Simulation summary

gaseous SbO⁻, triplet, anion of: antimony monoxide
functional: PBE0-D3(BJ)//ωB97X-D3(BJ)
remark: the singlet is spin-contaminated, so the true gap is probably about twice this
Eel(S = 0) − Eel(S = 1): 0.23 eV